DFT results

SrCa₂N₂ [C2/m], ion: Ca, by: vacancy, directions: 1 by r2SCAN (on a learned potential's structures, which DFT didn't relax again where its forces were small, with any size correction from that potential's own relaxations) -> migration barrier for Ca by vacancies along the easiest path 0.59 eV